Simulation summary

When HfCl4 adsorbed on a full inhibitor layer of aniline (bound by aniline → C6H6N* + ½ H2; 2.6 per nm²) on clean Mo(110) surface (supercell area of 1.54 nm²) is calculated with r2SCAN+rVV10 (remark: not checked against measurements), the E_ads of the molecule (negative = bound) is -0.71 eV.
We ran ωB97M-V/SMD//B3LYP-D4 on the aqueous cleavage of the Ge-O bond of Ge(OH)3-OSiH3 (a cluster model of SiGe's oxide) by F⁻ (3 further explicit waters, etchant at 1 mol/L, associative path) (remark: this method missed its lab check; the change with temperature is unreliable) and found that its effective activation Gibbs energy at 80 °C (maximum rise above the lowest preceding minimum, reactants included) is 66.9 kJ/mol and its log10(k_Eyring/s⁻¹) per bond at 80 °C with 1 mol/L etchant is 3.0.
We ran PBEsol at r2SCAN's lattice on Au on Si's site next to interstitial C in diamond cubic Si (Fd-3m) (charge -2, Cs symmetry, local vibrational mode: the 2nd highest of 2) and found that its harmonic mode frequency ω (64-site supercell, Brillouin zone sampled at one point) is 694 cm^-1.
When a Zn atom (bonded to 4 O; 2.82 Å from the defect) at interstitial H (charge -1; as a hydroxyl; nearest metals In at 2.4 Å, In at 2.5 Å, Zn at 2.6 Å, Zn at 2.8 Å and Ga at 3.1 Å) in low-density amorphous InGaZnO4 (5.24 g/cm³) is calculated with DFT (r2SCAN) (remark: not checked against measurements; a learned potential made the glass; metals trap two of the electrons, and in HSE06 such forms are almost never as stable as charge +1; includes a lasting rearrangement of the glass; without the cell's charged background, about 0.2 eV higher per unit of positive charge; with the core hole its sign may differ), the initial-state Zn 1s core-level shift (CLS) from the mean Zn binding energy in the defect-free film is 0.05 eV and the initial-state Zn 1s core-level shift (CLS) from the same atom's binding energy in the pristine structure is 0.11 eV.
When a Pd_Hf center in monoclinic hafnium dioxide (total magnetic moment 1 μB for q = +1 and 0 μB for q = 0) is calculated with DFT (r2SCAN) (remark: one charge would lose its carrier to a band; such values missed their lab check), the effective phonon energy at charge +1, +1/0 configuration coordinate is 19 meV, the Franck–Condon energy E_FC in final charge state 0, from the ground-state geometry of initial charge state +1 is 0.73 eV, the Huang–Rhys factor in charge state 0, starting from the geometry of charge state +1 is 19, the effective phonon energy at charge 0, +1/0 configuration coordinate is 28 meV and the PL band width W(0 K) for electron capture by the +1 state is 0.47 eV.
We ran transition-state theory on optB88-vdW//r2SCAN+rVV10 on the reaction Hf(NEtMe)4 → C12H31HfN4* + H* (by C-H scission; Hf(NEtMe)4 = tetrakis(ethylmethylamido)hafnium) at a full inhibitor layer of ethanol (bound by EtOH → C2H5O* + ½ H2; 5.7 per nm²), less one molecule per cell, on clean Ru(0001) surface (1.57 nm² supercell, gas pressure 10 Pa) (remark: not checked against measurements; with estimated vibrations) and found that its Arrhenius activation energy for reaction from the adsorbed state (250 °C) is 0.78 eV, its log10[k(250 °C)/s⁻¹] for the adsorbed precursor state reacting is 2.2, its log10(k_rev/s⁻¹) at 250 °C is 7.1 and its base-10 logarithm of the reactive sticking coefficient, 250 °C is -9.9.
We ran optB88-vdW//rev-vdW-DF2 on the bond scission of adsorbed CH3NH that gives CH3* and NH* on the Si-terminated (10-12) surface of NbSi2 (remark: not checked against measurements; the surface itself rearranges) and found that its energy of reaction with all species adsorbed separately is -0.74 eV.
When an O vacancy (charge +1; the missing O was bonded to 2 In and 2 Zn; nearest metals In at 2.0 Å, Zn at 2.0 Å, In at 2.5 Å, Zn at 2.7 Å and Zn at 3.1 Å) in amorphous InGaZnO_x (In/Ga/Zn molar ratio 5/1/6) is calculated with hybrid DFT (HSE06) (remark: not checked against measurements; a learned potential made the glass; it may ionize in a larger cell), the E_q − ½(E_(q−1) + E_(q+1)) (> 0: charge state q never stable) is 0.07 eV.
When the reaction H2O2 + Zr(OH)3(OHf(OH)3) → Hf(OH)3(OOH) + Zr(OH)4 in aqueous solution (purely implicit solvation in pure water, undissociated molecules at 1 M) is calculated with ωB97M-V/C-PCM//B3LYP-D4 (remark: checked against only a few measurements), the Gibbs free energy of reaction at 25 °C is -4.4 kJ/mol.
When the gas-phase dissociative ionization e⁻ + GaMe(iPr) → Ga(iPr)⁺ + CH3 + 2 e⁻ is calculated with r2SCAN-D4//ωB97X-D3(BJ) (remark: not checked against measurements), the thermodynamic threshold energy at 0 K is 8.38 eV.
When initially bare α-Al2O3(0001), after adsorbing 2.9 HBr per nm² (1.37 nm² cell) is calculated with r2SCAN+rVV10 (remark: from a provisional projection), the mean Br-Al ICOHP for added bromine bonded to 1 Al is -7.34 eV and the mean Br-Al bond order (ICOBI) for added Br bonded to 1 Al is 0.96.
When an In atom (bonded to 6 O at 2.10 to 2.36 Å) in amorphous In2O3 (a-In2O3) (defect-free, melt-quenched sample 2) is calculated with r2SCAN with semicore states (remark: such values missed their lab check, which had only other elements; a learned potential made the glass), the indium-115 quadrupolar coupling C_Q is -171 MHz.
We ran LC-ωPBE-D3(BJ)/SMD//B3LYP-D4 with no outer waters on the aqueous conversion of [Pb(C3H4N2)(OH)(H2O)2]⁺ (seesaw, singlet, ligand bound by 1 ring N, protonated at ring N) to [Pb(C3H3N2)(H2O)3]⁺ (seesaw, singlet, ligand bound by 1 ring N) (balanced by liquid water; ligand, in any protonation state: imidazole) (remark: not checked against measurements) and found that its ΔG° at 25 °C is 23.7 kJ/mol.
We ran hybrid DFT (HSE06) on a Zn_i center in 4H-carborundum (ground-state configuration along the migration path) (remark: a rival form or path lies close; not checked against measurements) and found that its defect relaxation volume for q = 0 is 15.3 Å^3.
When a pair of neutral Br and Pd atoms in vacuum (energy: CM frame, scattering: classical, potential: repulsive part, state: lowest found) is calculated with scalar-relativistic Hartree-Fock (remark: not checked against measurements), the diffusion cross section at 100 eV is 4.57 Å², the diffusion cross section at 300 eV is 2.97 Å², the diffusion cross section at 1000 eV is 1.66 Å² and the diffusion cross section at 3000 eV is 0.863 Å².
When a periodically ordered alloy containing 1 P_N per 8 N lattice sites in AlN (aluminium nitride) (P63mc, No. 186) (wurtzite, charge-neutral Al8N7P supercell, space group P3m1, uniaxial tension along [0001], other stress components relaxed) is calculated with RPBE (remark: not checked against measurements; earlier instabilities weren't tested), the ideal tensile strength (ITS, first local maximum in true stress) is 25.1 GPa, the engineering strain corresponding to the ideal tensile strength is 11.2 % and the relative change in theoretical tensile strength σ_th vs. the pure host is -29.5 %.